DFT results

CdHgZn2Sn4Sb8 (C2) was studied in SOGGA (remark: doubtful: it includes the strain energy of another functional's geometry), where its energy of mixing ΔE_mix (reference states: HgZnSn2Sb4 and CdZnSn2Sb4, both in space group Ama2) equals 0.213 meV per atom.